The reaction Ge-O-H* + ZrCl4 → Ge-O-ZrCl3* + HCl (next cycle's ligand exchange; following O-H* + GeCl4 → O-GeCl3* + HCl and then O-GeCl3* + H2O → O-GeCl2(OH)* + HCl and then O-GeCl2(OH)* + H2O → O-GeCl(OH)2* + HCl and then O-GeCl(OH)2* + H2O → O-Ge(OH)3* + HCl; the grafted Ge is bonded to one O of the surface) on α-cristobalite SiO2(101) surface with 4.9 single silanol groups/nm² (A_cell = 1.63 nm²) was studied in rev-vdW-DF2//r²SCAN+rVV10 (remark: r2SCAN+rVV10 missed its lab check on barriers; a lower path may exist), where its transition-state energy above the adsorbed reactants equals 0.94 eV, its E(TS) − E(separated reactants) equals -0.42 eV, its reverse barrier height measured from the adsorbed product state equals 0.23 eV and its overall barrier height including desorption, max(Ej − Ei) over all states i and later states j equals 1.16 eV.